Q: What does r2SCAN give for NaAgAl₂S₄ in I-4, tetragonal (ε_biax = -2% in the (001) plane)?
A: The volume is 21.8 Å³/atom.

Task: estimate the PBEsol result for Nb₅Pt in Cmmm, orthorhombic.
Answer: formation energy -0.25 eV/atom

Task: estimate the LAK result for ordered Sn₀.₁₂₅Ge₀.₆₂₅Si₀.₂₅ in Cmm2, orthorhombic (remark: doubtful: it includes the strain energy of another functional's geometry).
Answer: formation energy 0.09 eV/atom

Task: estimate the r2SCAN result for In₇Pb₂ in P-31m, trigonal.
Answer: volume 27.5 Å³/atom

Q: What does evGW@r2SCAN give for ZnBi₂TiO₆ in R3, rhombohedral?
A: The calculated band gap is 4.53 eV.

Task: estimate the OFR2 result for MoRh₂Al in P4/mmm, tetragonal.
Answer: density of states within about 0.2 eV of the Fermi level 0.370 states/eV per atom and mean Fermi velocity 5.317 10⁵ m/s

Task: estimate the r2SCAN result for Sr₄MgCdP₂As₂ in Pm, monoclinic.
Answer: calculated band gap 1.30 eV

Q: What does SCAN+rVV10 give for H in Pa-3 (at 2 GPa) (remark: doubtful: the pseudopotential, basis or grid may have caused an error)?
A: The volume is 7.1 Å³/atom.